1. IrNiCu3Al5 [Cm]: r2SCAN DOS within ~0.2 eV of EF 0.297 states/eV per atom
2. Sn2ZnSSe2 [Cmc2_1]: PET-MAD-S 1.6 (machine-learned potential) lowest zone-centre optic mode frequency (negative when imaginary) 42.75 cm⁻¹
3. LiSc2RuO6 [C2/m]: PBEsol E_f -2.40 eV/atom
4. K2GeBr4 [I4/mmm]: PET-MAD-S 1.6 (machine-learned potential) K0 19 GPa
5. MnPt4CoNi3 [Imm2], +2% biaxial strain in the (001) plane: HSE06 DOS within ~0.2 eV of EF 0.410 states/eV per atom, spin polarization near the Fermi level -18.02 %, largest single-site spin moment (m_max) 4.167 Bohr magnetons
6. Au5Ge [C2/m]: PET-MAD-S 1.6 (machine-learned potential) (remark: doubtful) cell volume per atom 17.9 Å3/atom
7. Ca2BiI [P3m1]: PBEsol static dielectric constant κ 10.2
8. TaFe2B4 [Immm]: r2SCAN magnetic moment per atom 0.35 μ_B/atom
9. Sr2FeCuO4 [C2/m], at 3 GPa: HSE06 magnetic moment per atom 0.00 μ_B/atom
10. Hf3V2Se9Te [P3m1]: r2SCAN (remark: doubtful: it includes the strain energy of another functional's geometry) E_f -1.20 eV/atom
11. Y2Ga4ScAlN8 [Amm2], -3% uniaxial strain along [001]: r2SCAN lowest photon energy hν with α ≥ 10 μm⁻¹ 3.517 eV, optical reflectivity at a wavelength of 589 nm 20.63 %, index of refraction at 589 nm 2.664, extinction coefficient at 589 nm 0.004, index of refraction at 193 nm 2.333, extinction coefficient at 193 nm 1.797
12. B5NPAs3 [Imm2]: MACE-MPA-0 (machine-learned potential) cell volume per atom 11.9 Å3/atom
13. AlB4N5 [I-4m2], -1% biaxial strain in the (100) plane: HSE06 lattice parameter c 18.91 Å, ρ 3.573 g/cm³, average nearest-neighbor distance 1.595 Å, shortest bond length from N to its first coordination sphere 1.568 Å, distance from nitrogen to the furthest atom in its first coordination sphere 1.589 Å, εzz (z normal to the (100) plane) 0.281 %
14. 36H-SiC [P3m1], +4.5% uniaxial strain along [0001], other dimensions held: HSE06 theoretical minimum vertical band gap 3.906 eV, ΔE vs. the undeformed cell 35.03 meV per atom, stress along the uniaxial loading direction (positive for tension) 23.32 GPa; vs measured: unstrained SiC (cubic, F-43m): smallest direct gap = 6.0 eV (300 K)
15. SrMoS4 [I4_1/amd], +4.5% biaxial strain in the (001) plane, other dimensions held: r2SCAN theoretical band gap 1.41 eV
16. SnMo3Se2Te6 [P3m1]: HSE06 DOS within ~0.4 eV of EF 0.170 states/eV per atom
17. NbZrW2C4 [Imma], Imma order with 62% unlike pairs: MACE-MPA-0 (machine-learned potential) K0 353 GPa
18. Hf2OCl5 [I4/mmm]: PET-OMat-S (machine-learned potential) cell volume per atom 27.7 Å3/atom
19. MnFePtNi5 [Amm2], on the lattice of MnFeCoNi5: HSE06 theoretical band gap 0.00 eV
20. TiCuAl2 [P4/mmm], on the lattice of TiPtAl2: M06-SX DOS within ~0.2 eV of EF 0.269 states/eV per atom, mean Fermi speed 7.232 10⁵ m/s
21. Cd5HgS3Te3 [Cm]: Stillinger-Weber (force field) cell volume per atom 29.1 Å3/atom
22. PuNTe [P4/nmm], +2% biaxial strain in the (001) plane: r2SCAN theoretical band gap 0.00 eV
23. Ti8Sn [I4/mmm]: r2SCAN unit cell dimension a 8.952 Å, lattice parameter c 3.977 Å, ρ 5.228 g/cm³, average nearest-neighbor distance 2.850 Å
24. CuCdHgGaTe4 [I-4]: B1WC theoretical band gap 0.82 eV
25. RaBi2O6 [P-31m]: r2SCAN Debye characteristic temperature from elastic data 256.0 K
26. Sc2Zn5Hg [Amm2]: PBEsol E_f -0.31 eV/atom
27. Ge2N2O [Cmc2_1], +2% uniaxial strain along [010]: LDA ΔE vs. the undeformed cell 2.599 meV per atom, stress along the uniaxial loading direction (positive for tension) 3.117 GPa
28. BaCuSO [Pmmm]: HSE06 DOS within ~0.2 eV of EF 0.206 states/eV per atom, mean Fermi speed 7.164 10⁵ m/s
29. In5GaTe8 [I-4], +3% uniaxial strain along [001]: HSE06 DOS within ~0.4 eV of EF 0.264 states/eV per atom
30. AgYF4 [P4/mmm]: HSE06 theoretical band gap 4.75 eV
31. NbSnSSe3 [Cm]: r²SCAN+rVV10 E_f -0.70 eV/atom
32. Ir3PtNi2 [P3m1]: PBEsol cell volume per atom 13.3 Å3/atom